* ordered WSe1.5Te0.5 [No. 164], Se-site Cl (site 1 of 3), 1 out of 18: PBE+D3(BJ) substitution energy 1.14 eV
* ordered Sc0.6In0.4N [No. 12], N-site C (site 1 of 3), x_C = 20%: GGA-PBEsol lattice constant a 10.62 Å, lattice constant b 3.219 Å, lattice constant c 7.936 Å, mean distance from the doped site to its 6 nearest neighbours 2.299 Å, change in volume per atom 2.228 %
* L10 CoPd: rSCAN volume 13.1 Å³/atom
* Ta2Se4S [No. 8]: PBE+D3(BJ) (remark: doubtful: the cell and its end members may not have kept one structure) energy of mixing from Ta2S5 and Ta2Se5 in the C2/m structure 11.16 meV/atom
* Bi3SbSeTe5 [No. 8]: PET-OMAD-S (machine-learned potential) formation energy -0.22 eV/atom
* half-Heusler YNiSb, neutral vacant Sb site, 24-atom supercell: GGA-PBEsol calculated gap between filled and empty levels 0.000 eV
* YGaO3 [R3c]: GGA-PBE hole mass (harmonic mean over directions) 2.801 m_e
* GaAlO3 [R3c], (11-20) surface, 9.7 Å film: PBE+D3(BJ) electron affinity 4.58 eV
* ZrTaCN [No. 156], (11-20) surface, 4.7-Å-thick slab: MACE-MPA-0 (machine-learned potential) surface energy 2.64 J/m2
* HgZn3S2Se2 [No. 38], S-site Sb (next to 4 Zn), x_Sb = 12.5%: HSE (remark: doubtful: a missing or small moment may come from starting with too little spin, or none) calculated gap between filled and empty levels 0.000 eV, net spin moment of the cell 0.000 μB, largest spin moment on one atom 0.000 μB
* Sn2Si2Ge3C [Cm]: GGA-PBE shortest distance between two atoms 2.066 Å
* Sr3ZrTi2O9 [No. 147], Ti-site Bi, 1 out of 6: GGA-PBEsol calculated widest gap near the Fermi level 1.209 eV, calculated gap between filled and empty levels 0.112 eV
* Cd5HgSe3Te3 [No. 8], (010) surface, 6.7-Å-thick slab: GGA-PBE electron affinity 3.97 eV
* Ge2BiSbTe5 [No. 8]: GGA-PBE volume 33.1 Å³/atom
* LaYTa2O8 [No. 3]: GGA-PBE (remark: doubtful: it includes the strain energy of another functional's geometry) formation energy -3.27 eV/atom
* SnSi5 [P3m1], neutral Si vacancy (site 2 of 5), 24-atom cell, Sn-rich: PET-OMat-S (machine-learned potential) formation energy 3.29 eV
* ordered Mg0.5Zn0.5O [No. 123], (110) surface, 10.6-Å-thick slab: LDA (remark: doubtful: it includes the strain energy of another functional's geometry) surface energy 1.07 J/m2
* chalcopyrite copper indium sulfide [No. 122], (110) surface, 7.9-Å-thick slab: GGA-PBE ionization energy 5.10 eV; vs experiment: CuInS2 (I-42d): ionisation energy 5.05 eV
* Cd3SSe2 [No. 164], S-site As, 1 out of 4: optB88-vdW (remark: doubtful) density of states within about 0.4 eV of the Fermi level 0.263 states/eV per atom
* gallium phosphide, neutral vacant Ga site, 32-atom supercell: r²SCAN+D3(BJ)-ATM (remark: doubtful: the moment doesn't fit the electron count, so bands are partly filled on this k-mesh) calculated widest gap near the Fermi level 1.428 eV, calculated gap between filled and empty levels 0.000 eV; vs experiment: undoped GaP (zinc-blende, F-43m): band gap 2.3 eV (indirect)
* ordered Sn0.25Si0.75 [No. 42], (010) surface, hydrogen-terminated film, 9.6 Å thick: optB88-vdW electron affinity 3.79 eV
* In3GaTe4 [I-42m], (100) surface, 12.3 Å film: r²SCAN electron affinity 4.54 eV
* MgZn2O3 [No. 44], neutral vacant O site (site 1 of 3), 30-atom supercell under +1% (100) biaxial strain ({110} of the parent cubic lattice), pure-element chemical potentials: r²SCAN (remark: doubtful: it includes the strain energy of another functional's geometry) formation energy 4.27 eV
* TiAl4 [No. 166]: GGA-PBE density of states within about 0.2 eV of the Fermi level 0.580 states/eV per atom